Ti$_{3}$Mo$_{3}$IrAl (space group R3, No. 146) was studied in r²SCAN, where its volume equals 15.4 Å³/atom.

Within GGA-PBEsol, Mn$_{2}$CoAl (space group F$\bar{4}$3m, No. 216) (ε$_{biax}$ = +1.5% in the (110) plane) (remark: doubtful) is found to have a volume of 11.5 Å³/atom.